When the Hf2CN4 (11-20) surface in P-3m1 (5.3 Å slab) is calculated with DFT-r2SCAN, the surface energy is 1.5 J/m2.

When the Ag5Al6 (001) surface in C2/m (13.3 Å slab) is calculated with HISS (remark: doubtful: it includes the strain energy of another functional's geometry), the surface energy is 1.2 J/m2.

When the (001) surface of Au6Sn2Bi in C2/c (7.0 Å film) is calculated with vdW-DF2 (remark: doubtful: it includes the strain energy of another functional's geometry), the surface energy is 0.3 J/m2.

We ran DFT-HSE06 on the Mg4Au3Ga (110) surface in P4/mmm (11.6 Å slab) (remark: doubtful: it includes the strain energy of another functional's geometry) and found that its surface energy is 0.8 J/m2.

When the lutetium vanadate (001) surface in P2/c (10.1 Å slab) is calculated with DFT-r2SCAN (remark: doubtful: it includes the strain energy of another functional's geometry), the surface energy is 0.6 J/m2.

We ran DFT (LDA) on the AuGaSe2 (010) surface in Pna21 (4.3 Å slab) (remark: doubtful: it includes the strain energy of another functional's geometry) and found that its surface energy is 0.1 J/m2.

We ran DFT-r2SCAN on the VCo4Al5 (110) surface in P4/mmm (5.9 Å slab) (remark: doubtful) and found that its surface energy is 2.2 J/m2.

We ran DFT-PBEsol on the (11-20) surface of CoPt2Ni4 in R3m (6.5 Å film) and found that its surface energy is 2.3 J/m2.

When the SrPd2Si2 (100) surface in I4/mmm (8.5 Å slab) is calculated with HSEsol (remark: doubtful: it includes the strain energy of another functional's geometry), the surface energy is 1.2 J/m2.

We ran PET-OMAD-S (machine-learned potential) on the (101) surface of MgHf2Ir3 in P4/mmm (9.0 Å film) and found that its surface energy is 2.4 J/m2.

When the orthorhombic YPdAl (001) surface (11.5 Å slab) is calculated with r²SCAN+D3(BJ)-ATM, the surface energy is 1.7 J/m2.

We ran DFT-r2SCAN on the AcOH (10-10) surface in R-3m (4.8 Å slab) (remark: doubtful: it includes the strain energy of another functional's geometry) and found that its surface energy is 1.1 J/m2.

When the (10-10) surface of Mg6Rh2Pd in P-3m1 (7.8 Å film) is calculated with DFT-PBEsol, the surface energy is 1.4 J/m2.

When the MgZr2Ti (110) surface in P4/mmm (8.5 Å slab) is calculated with SOGGA (remark: doubtful: it includes the strain energy of another functional's geometry), the surface energy is 1.7 J/m2.

We ran DFT-PBEsol on the Rb2PtAs2 (100) surface in Cmcm (6.6 Å slab) and found that its surface energy is 0.2 J/m2.

When the Hf2MoPtSi2 (010) surface in Pmn21 (13.4 Å slab) is calculated with PET-MAD-S 1.6 (machine-learned potential), the surface energy is 2.8 J/m2.